Calculated properties

LiRuGa2 (Fm-3m), averaged over orientations, single crystal with fully diffuse surfaces / PBEsol + a Boltzmann size-effect model (remark: not checked against measurements; its bulk resistivity comes from a calculation that missed its lab check) / ρ_film (5 nm, 295 K) 26.9 μΩ cm / ρ_film (10 nm, 295 K) 22.6 μΩ cm / ρ_film (20 nm, 295 K) 20.5 μΩ cm / ρ_film (50 nm, 295 K) 19.3 μΩ cm
NbRh3 (P6_3/mmc, No. 194), (10-10) single crystal, transport along [0001], fully diffuse surface scattering (p = 0) / r²SCAN + a Boltzmann size-effect model (remark: not checked against measurements; its bulk resistivity comes from a calculation that missed its lab check) / ρ_film (5 nm, 295 K) 15.0 μΩ cm / ρ_film (10 nm, 295 K) 12.8 μΩ cm / ρ_film (20 nm, 295 K) 11.6 μΩ cm
V3B4 (Immm, No. 71), (101) single crystal, in-plane transport perpendicular to [010], fully diffuse surface scattering (p = 0) / r²SCAN + a Boltzmann size-effect model (remark: not checked against measurements; its bulk resistivity comes from a calculation that missed its lab check) / ρ_film (5 nm, 295 K) 20.5 μΩ cm / ρ_film (10 nm, 295 K) 15.5 μΩ cm / ρ_film (20 nm, 295 K) 12.9 μΩ cm
CaAg (Cmcm), (110) top surface, current in that plane and perpendicular to [001], single crystal with fully diffuse surfaces / r²SCAN + a Boltzmann size-effect model (remark: not checked against measurements; its bulk resistivity comes from a calculation that missed its lab check) / ρ_film (5 nm, 295 K) 27.4 μΩ cm / ρ_film (10 nm, 295 K) 20.7 μΩ cm / ρ_film (20 nm, 295 K) 17.1 μΩ cm